Simulation summary

When Mg5In (P4/mmm) is calculated with r2SCAN meta-GGA, the mass density is 2.92 g/cc, the energy relative to the most stable decomposition products is 7 meV/atom, the E_coh is 1.89 eV per atom and the DOS at the Fermi level is 0.39 per eV per atom.

When BiAuBr6 (P-1) is calculated with r²SCAN+rVV10, the mass density is 5.95 g/cc and the E_coh is 2.35 eV per atom.

When CuSiO3 (Pmma) is calculated with r2SCAN meta-GGA, the mass density is 3.98 g/cc, the energy relative to the most stable decomposition products is 52 meV/atom and the E_coh is 5.48 eV per atom.

When Na4TaO4Cl (C2/m) is calculated with DFT (PBE), the mass density is 4.06 g/cc, the energy relative to the most stable decomposition products is 60 meV/atom and the E_coh is 4.72 eV per atom.

When CdFe2F6 (C2/m) is calculated with r²SCAN+U, the mass density is 4.73 g/cc and the energy relative to the most stable decomposition products is 44 meV/atom.

We ran r2SCAN meta-GGA on MgPtCd4 (F-43m) and found that its mass density is 9.44 g/cc, its energy relative to the most stable decomposition products is 292 meV/atom, its E_coh is 1.96 eV per atom and its DOS at the Fermi level is 0.19 per eV per atom.

When NiCN2 (P6_3/mmc) is calculated with r2SCAN meta-GGA, the mass density is 4.18 g/cc, the energy relative to the most stable decomposition products is 48 meV/atom and the E_coh is 5.42 eV per atom.

Experimentally, SmS (Fm-3m) has a density of 5.69 g/cm³. When SmS (Fm-3m) (no spin) is calculated with DFT (PBE), the mass density is 6.66 g/cc and the DOS at the Fermi level is 0.46 per eV per atom.

When Th3PaN (Pm-3m) is calculated with r2SCAN meta-GGA, the mass density is 12.42 g/cc, the E_coh is 6.37 eV per atom and the DOS at the Fermi level is 1.078 per eV per atom.

We ran r2SCAN meta-GGA on Ta2FePtSn2 (R3m) and found that its mass density is 12.52 g/cc, its energy relative to the most stable decomposition products is -36 meV/atom and its E_coh is 5.78 eV per atom.

When Ba3Zn2F10 (I4/mmm) (without spin polarization) is calculated with r2SCAN meta-GGA, the mass density is 5.13 g/cc and the E_coh is 4.70 eV per atom.

We ran r2SCAN meta-GGA on HfOS (P2_13) and found that its mass density is 8.21 g/cc, its energy relative to the most stable decomposition products is -4 meV/atom and its E_coh is 6.86 eV per atom.